DFT results

NH2OH binding to [Sn(H2O)5]²⁺ in water (giving [Sn(NH2OH)(H2O)4]²⁺ + H2O), ligand, in any protonation state: hydroxylamine by ωB97M-V/C-PCM//B3LYP-D4 with no outer waters (remark: the same calculation in ωB97M-V/SMD missed its lab check) → base-10 logarithm of the binding constant K at 25 °C 6.6